Calculated properties

TiO2-II (space group Pbcn), (100) surface, 6.9 Å film by PET-OMat-S+D3(BJ) (machine-learned potential) -> surface energy 1.5 J/m² [observed: TiO2 (rutile, P42/mnm): mean surface energy 2.2 J/m² (surface enthalpy)]
Pb₃S₂Se(100) (space group C2/m, no. 12), 12.9 Å slab by DFT-HSE06 -> calculated band gap 1.6 eV
Ir-Rh compound Ir₃Rh (space group C2/m, no. 12), (010) surface, 5.4 Å slab by DFT (LDA) -> density of states within about 0.2 eV of the Fermi level 1.849 states/eV per atom
WC-type NbN(112̄0), 5.9 Å slab by DFT-PBEsol -> work function 4.1 eV [observed: NbN (phase not stated): work function 3.92 eV]
ZrGe (zirconium germanide) (space group Fm3̄m, no. 225), (001) surface, 21.6 Å slab by DFT-PBE -> work function 4.2 eV
Bi2O2Se (space group I4/mmm) by PBE+D3(BJ) -> calculated smallest direct gap 1.445 eV
A-type La₂O₃(112̄0), 5.9 Å slab by DFT-r2SCAN -> ionization potential 3.8 eV
LaRu₂P₂ (lanthanum ruthenium phosphide) (space group I4/mmm, no. 139), V_P (q = 0) defect, 25 atoms per supercell, pure elements as reference by PET-OMAD-S (machine-learned potential) -> defect formation energy 3.8 eV